DFT (r2SCAN) predicts that Fe3Co2B3 (space group I-42m) has a net magnetic moment of 1.2 μB per atom. r2SCAN+U predicts that triclinic NiNb₇V₇AsO₃₂ (space group P1, No. 1) has a net magnetic moment of 0.0 μB per atom.